GGA-PBEsol run on BaPd2Ag4 in I4/mmm, no. 139 finished: bulk modulus B_0 = 95 GPa